Within DD-PBE0 on HSE06 geometries, gallium-site aluminum next to a zinc vacancy (AlGa–VZn) in InGaZnO$_{4}$ in P2/m (Ga and Zn ordered in rows, charge -1, spin 1/2, about C1 symmetry, nucleus: Ga with 5 O at 1.87 to 2.15 Å, 1.9 Å from the atom with the most spin) (remark: this charge is never the stable one) is found to have a ⁶⁹Ga quadrupole coupling constant of -11.3 MHz and a net unpaired spin inside the atomic Voronoi polyhedron of -0.009 electrons.
Within r2SCAN on HSE06 geometries, nitrogen-site fluorine next to a gallium vacancy (FN–VGa) in GaN (charge +1, spin 1, about Cs symmetry, nucleus: Ga with 4 N at 1.93 to 1.94 Å, 1.93 Å from the atom with the most spin, mean of 2 alike) (remark: the ground state is unsure) is found to have a ⁶⁹Ga quadrupole coupling constant of 6.03 MHz and a net unpaired spin inside the atomic Voronoi polyhedron of -0.002 electrons.